First-principles data

Task: estimate the r²SCAN result for CaBiO3 (space group C2/m).
Answer: average volume of calcium atoms by Bader partitioning 13.0 Å^3, average volume of bismuth atoms by Bader partitioning 15.0 Å^3 and average volume of oxygen atoms by Bader partitioning 15.3 Å^3

Task: estimate the r2SCAN+U result for triclinic V₂CrO₆ (space group P1̄).
Answer: average volume of chromium atoms by Bader partitioning 8.0 Å^3, average volume of vanadium atoms by Bader partitioning 7.6 Å^3 and average volume of oxygen atoms by Bader partitioning 14.6 Å^3

Q: What does r2SCAN+U give for Ca4NiCo3Si8O24 (space group P1)?
A: The average volume of calcium atoms by Bader partitioning is 11.6 Å^3, the average volume of nickel atoms by Bader partitioning is 8.7 Å^3, the average volume of cobalt atoms by Bader partitioning is 9.0 Å^3, the average volume of silicon atoms by Bader partitioning is 2.8 Å^3 and the average volume of oxygen atoms by Bader partitioning is 14.1 Å^3.

Task: estimate the r2SCAN+rVV10 result for triclinic C₁₆H₁₈Cl₂N₄ (space group P1̄).
Answer: average volume of carbon atoms by Bader partitioning 9.0 Å^3, average volume of hydrogen atoms by Bader partitioning 6.6 Å^3, average volume of nitrogen atoms by Bader partitioning 13.5 Å^3 and average volume of chlorine atoms by Bader partitioning 28.9 Å^3

Task: estimate the r²SCAN result for triclinic CsPTeO₅ (space group P1̄).
Answer: average volume of cesium atoms by Bader partitioning 36.5 Å^3, average volume of phosphorus atoms by Bader partitioning 2.9 Å^3, average volume of tellurium atoms by Bader partitioning 18.3 Å^3 and average volume of oxygen atoms by Bader partitioning 16.3 Å^3

Task: estimate the r²SCAN result for tetragonal ordered BeTe₀.₅Se₀.₅ (space group I4̄2d).
Answer: average volume of beryllium atoms by Bader partitioning 2.7 Å^3, average volume of tellurium atoms by Bader partitioning 40.1 Å^3 and average volume of selenium atoms by Bader partitioning 33.8 Å^3

Q: What does r²SCAN give for monoclinic IrZr₂Ge (space group P2₁/m)?
A: The average volume of zirconium atoms by Bader partitioning is 14.3 Å^3, the average volume of iridium atoms by Bader partitioning is 26.1 Å^3 and the average volume of germanium atoms by Bader partitioning is 22.1 Å^3.

Q: What does r2SCAN+rVV10 give for AuSbP2F12 (space group P21/c)?
A: The average volume of gold atoms by Bader partitioning is 27.3 Å^3, the average volume of antimony atoms by Bader partitioning is 8.2 Å^3, the average volume of phosphorus atoms by Bader partitioning is 7.3 Å^3 and the average volume of fluorine atoms by Bader partitioning is 15.9 Å^3.

Task: estimate the r²SCAN result for MgZr3Mn2 (space group P4/mmm).
Answer: average volume of magnesium atoms by Bader partitioning 10.1 Å^3, average volume of zirconium atoms by Bader partitioning 23.8 Å^3 and average volume of manganese atoms by Bader partitioning 20.4 Å^3

Task: estimate the r²SCAN result for orthorhombic Zr₆C₄As (space group Cmcm).
Answer: average volume of zirconium atoms by Bader partitioning 13.4 Å^3, average volume of carbon atoms by Bader partitioning 15.1 Å^3 and average volume of arsenic atoms by Bader partitioning 25.5 Å^3

Task: estimate the r²SCAN result for monoclinic Ba₆O₅Se (space group C2/m).
Answer: average volume of barium atoms by Bader partitioning 25.9 Å^3, average volume of oxygen atoms by Bader partitioning 18.8 Å^3 and average volume of selenium atoms by Bader partitioning 36.3 Å^3

Task: estimate the r²SCAN result for monoclinic CuYCaS₃ (space group P2₁/m).
Answer: average volume of calcium atoms by Bader partitioning 13.7 Å^3, average volume of yttrium atoms by Bader partitioning 14.1 Å^3, average volume of copper atoms by Bader partitioning 12.7 Å^3 and average volume of sulfur atoms by Bader partitioning 29.1 Å^3

Task: estimate the r²SCAN result for Ca2Mg3Cu4 (space group C2/m).
Answer: average volume of calcium atoms by Bader partitioning 15.3 Å^3, average volume of magnesium atoms by Bader partitioning 9.1 Å^3 and average volume of copper atoms by Bader partitioning 30.0 Å^3

Task: estimate the r²SCAN result for CaRuRh2Ga4 (space group R-3m).
Answer: average volume of calcium atoms by Bader partitioning 14.6 Å^3, average volume of ruthenium atoms by Bader partitioning 16.1 Å^3, average volume of rhodium atoms by Bader partitioning 21.1 Å^3 and average volume of gallium atoms by Bader partitioning 15.4 Å^3

Task: estimate the r²SCAN result for tetragonal Ir₃NiLa₂Sb₄ (space group P4̄m2).
Answer: average volume of lanthanum atoms by Bader partitioning 22.2 Å^3, average volume of nickel atoms by Bader partitioning 15.7 Å^3, average volume of iridium atoms by Bader partitioning 24.0 Å^3 and average volume of antimony atoms by Bader partitioning 21.2 Å^3

Q: What does r²SCAN give for Ca4Al5Ge6 (space group Cmc21)?
A: The average volume of calcium atoms by Bader partitioning is 14.2 Å^3, the average volume of aluminum atoms by Bader partitioning is 11.3 Å^3 and the average volume of germanium atoms by Bader partitioning is 35.0 Å^3.

Task: estimate the r²SCAN result for orthorhombic GaCoSc₃ (space group Fmmm).
Answer: average volume of scandium atoms by Bader partitioning 12.9 Å^3, average volume of cobalt atoms by Bader partitioning 26.4 Å^3 and average volume of gallium atoms by Bader partitioning 28.9 Å^3

Task: estimate the r²SCAN result for trigonal ZnCo₂ScGe₂ (space group P3̄m1).
Answer: average volume of scandium atoms by Bader partitioning 11.4 Å^3, average volume of cobalt atoms by Bader partitioning 13.1 Å^3, average volume of zinc atoms by Bader partitioning 11.0 Å^3 and average volume of germanium atoms by Bader partitioning 18.9 Å^3

Task: estimate the r²SCAN result for LaAm5N6 (space group C2/m).
Answer: average volume of lanthanum atoms by Bader partitioning 19.2 Å^3, average volume of americium atoms by Bader partitioning 18.1 Å^3 and average volume of nitrogen atoms by Bader partitioning 13.8 Å^3

Q: What does r2SCAN+U+rVV10 give for orthorhombic FeBrCl₂ (space group Imma)?
A: The average volume of iron atoms by Bader partitioning is 10.6 Å^3, the average volume of bromine atoms by Bader partitioning is 35.0 Å^3 and the average volume of chlorine atoms by Bader partitioning is 29.1 Å^3.

Task: estimate the r²SCAN result for tetragonal ZnIr₃La₂Sb₄ (space group P4̄m2).
Answer: average volume of lanthanum atoms by Bader partitioning 22.6 Å^3, average volume of iridium atoms by Bader partitioning 24.5 Å^3, average volume of zinc atoms by Bader partitioning 15.7 Å^3 and average volume of antimony atoms by Bader partitioning 22.0 Å^3

Q: What does r2SCAN+rVV10 give for Sr8ON4 (space group F-43m)?
A: The average volume of strontium atoms by Bader partitioning is 23.5 Å^3, the average volume of oxygen atoms by Bader partitioning is 26.0 Å^3 and the average volume of nitrogen atoms by Bader partitioning is 22.9 Å^3.

Q: What does r2SCAN+rVV10 give for monoclinic Bi₄ScY₂La (space group P2/m)?
A: The average volume of lanthanum atoms by Bader partitioning is 23.6 Å^3, the average volume of yttrium atoms by Bader partitioning is 17.7 Å^3, the average volume of scandium atoms by Bader partitioning is 13.8 Å^3 and the average volume of bismuth atoms by Bader partitioning is 44.7 Å^3.

Task: estimate the r²SCAN result for monoclinic Al₄Ga₃Ta₂ (space group C2/m).
Answer: average volume of tantalum atoms by Bader partitioning 19.8 Å^3, average volume of gallium atoms by Bader partitioning 17.3 Å^3 and average volume of aluminum atoms by Bader partitioning 12.8 Å^3